Bi2In2Sb2Se9 (C2/m, monoclinic) | HSE06+D3 | computed bandgap: 0.79 eV
MgCdSeTe (R3m, rhombohedral), (11-20)-oriented surface, 4.4 Å film | HSE | computed bandgap: 3.33 eV
Nb3Mo2Ru (Cmmm), (010) surface, 6.7 Å film | r²SCAN | computed bandgap: 0.00 eV
Sc5HfN6 (C2/m, monoclinic), (010)-oriented surface, 4.7 Å film | HSE03 | computed bandgap: 0.00 eV
RuSbAs (P2_1/c, monoclinic), (110)-oriented surface, 12.4 Å film | HSE | computed bandgap: 0.36 eV
Y3AgZn2 (P4/mmm, tetragonal) | HISS | computed bandgap: 0.00 eV
In5Cl3I2 (C2/m), (100) surface, 6.3 Å film | HSE03 | computed bandgap: 2.39 eV
Zr4NiCu (I422), (100) surface, 13.1 Å film | HSE | computed bandgap: 0.00 eV
Mg4AgGa5 (P4/mmm, tetragonal), (101)-oriented surface, 11.9 Å film | LDA | computed bandgap: 0.00 eV
Rh3Ga (Pm-3m, cubic), (111)-oriented surface, 8.8 Å film | r2SCAN+SOC | computed bandgap: 0.00 eV
In3Al2NP4 (Cm, monoclinic), (010)-oriented surface, 7.8 Å film | HSE | computed bandgap: 2.25 eV
Cu2AlGaSe2Te2 (C2, monoclinic) | evGW@r2SCAN | computed bandgap: 1.27 eV
RuRh2Pt (I-4m2, tetragonal), (100)-oriented surface, 5.7 Å film | r2SCAN+SOC | computed bandgap: 0.00 eV
1T-platinum disulfide (P-3m1, trigonal) | rMS-RPBEl | computed bandgap: 0.79 eV [lab value: band gap 0.95 eV]
Zr2Ge, (100)-cut slab, about 10 Å thick, with Sc for the outermost Zr | HISS | computed bandgap: 0.00 eV
zinc silicon arsenide (Ama2, orthorhombic) | HSE | computed bandgap: 0.00 eV [lab value: ZnSiAs2 (chalcopyrite, I-42d): band gap 1.7 eV (300 K, direct)]